Computed values

r2SCAN+rVV10 run on BiSb3Te6 [R-3m] finished: nearest neighbours (Sb–Te) = 3.00 Å, nearest neighbours (Bi–Te) = 3.06 Å
r2SCAN run on Ba2InRuO6 [P-3m1], (0001) face, terminated by half a plane of In over 3 O finished: filled surface states above valence top = 0.11 eV, empty surface states below conduction bottom = 0.82 eV, tensile surface stress averaged over directions = -0.1 N/m
HSE06 run on AgSbO(SeO3)2 [Cmcm], (1 1 0) face, terminated by O over half a plane of Ag, Se and 3 O, from the bulk band edges finished: electron affinity = 3.73 eV
r2SCAN run on RuAl2 [Fddd], hole trapped by its own lattice distortion (remark: no self-trapped carrier was found) finished: trapping energy = 0.00 eV
PBE0 run on monoclinic ZrO2, defect pair of F replacing O and N replacing O (remark: F_O–N_O(+6) may not be converged) finished: binding energy (positive if they attract) (F_O(+1) + N_O(+5) → F_O–N_O(+6)) = -0.58 eV
r2SCAN run on SrAg2 [Imma], (1 0 1) face, terminated by Sr over 2 Ag finished: surface energy = 0.86 J/m²
HSE06 run on Sr2CoF6 [P21/c], (0 0 1) face, terminated by F over Co, from the bulk band edges finished: ionization potential = 7.31 eV
r2SCAN with HSE06 band edges run on ZnAl2GeN4 [I-42m], Li replacing Zn, in equilibrium with the host's decomposition products (remark: further charges may be stable) finished: formation energy with Fermi level in mid gap = 1.12 eV
r2SCAN run on VP4 [C2/c], (0 0 1) face, terminated by 2 P over V finished: surface energy = 0.88 J/m²
r2SCAN run on GaP2O6F [C2/c], (1 1 0) face, terminated by O over PO finished: outer atoms move out from slab middle (O) = 0.11 Å
r2SCAN+rVV10 run on LiClO4·3H2O [P63mc], (10-10) face, terminated by half a plane of Li over 2 H finished: surface energy = 0.38 J/m²
r2SCAN run on Zr2N [P42/mnm], (1 1 0) face, terminated by Zr over Zr2N2 finished: surface energy = 2.17 J/m²